DFT results

Compound  Functional  Remark  Ti–V pair migration energy along [$\bar{1}$11] (Rh sites) [eV]  Ti–V pair migration energy along [1$\bar{4}$5] (Rh sites) [eV]  Activation energy for migration of the Ti interstitial or interstitialcy along [$\bar{1}$11] [eV]  Activation energy for migration of the Ti interstitial or interstitialcy along [1$\bar{4}$5] [eV]
Ti transport along the Σ7 symmetric tilt grain boundary of fcc Rh (boundary plane (321), tilt axis [$\bar{1}$11])  DFT (PBEsol)  the same calculation in r2SCAN missed its lab check  0.97  1.09  1.39  1.39